Computed values

Crystal  Symmetry  System  Functional  Remark  Result
heavily aluminum-doped ZnO (P63mc, 6.25% of the zinc replaced, 2.6×10²¹ dopant atoms/cm³)  -  periodic charge-neutral doping, pristine r2SCAN lattice constants, SOC not included  LAK on r2SCAN geometries  the same calculation in HSE06 missed its lab check  calculated change in the band gap (undoped host with as many electrons in jellium) -0.026 eV; rise of the absorption edge (undoped host with as many electrons in jellium) 1.948 eV; optical effective mass (undoped host with as many electrons in jellium) 0.579 m_e; unscreened plasma energy (undoped host with as many electrons in jellium) 2.51 eV
Ir  Fm-3m, #225  uniaxial tension along [111] superimposed on a constant hydrostatic pressure of 8 GPa, other stress components relaxed, stress and strain relative to the hydrostatic state  r2SCAN meta-GGA  past the first instability in r2SCAN  transverse strain (along [1-10], at 10% tensile strain) -1.6 %; transverse strain (along [1-10], at 12.5% tensile strain) -1.9 %; transverse strain (along [1-10], at 15% tensile strain) -2.3 %; transverse strain (along [1-10], at 17.5% tensile strain) -2.6 %; transverse strain (along [1-10], at 20% tensile strain) -2.9 %; transverse strain (along [1-10], at 22.5% tensile strain) -3.2 %
gaseous ScCp2(OH)  -  -  PBE0-D3(BJ)  -  shortest Sc-C distance (centre to ligand) 2.467 Å; longest Sc-C distance (centre to ligand) 2.503 Å; Sc-O distance (centre to ligand) 1.914 Å; intrinsic atomic orbital charge on the central Sc 1.36 e; Bader charge on the central Sc 1.91 e
AlN  -  vacancy-oxygen pair (v<sub>Al</sub>–O<sub>N</sub>), charge 0, spin 1, about Cs symmetry, nucleus: Al with 4 N at 1.87 to 1.89 Å, 1.87 Å from the atom with the most spin, mean of 2 alike, the higher in isotropic coupling's size of 2 such  HSE06 hybrid DFT  the isotropic part lacks core polarization  isotropic ²⁷Al hyperfine coupling a -14.0 MHz; axial ²⁷Al hyperfine coupling b (A∥ = a + 2b) 0.62 MHz